{"compound": "Tl2SnS3", "space_group": "P21/m", "method": "r²SCAN", "energy given off on taking up O2 [eV per molecule]": 4.08, "mass that the first step takes up as O2 [%]": 15.4}
{"compound": "thallium sesquioxide", "space_group": "C2/m", "method": "HSE", "theoretical least direct gap [eV]": 0.76, "lab value": "Tl2O3 (Ia-3): band gap 1.4 eV"}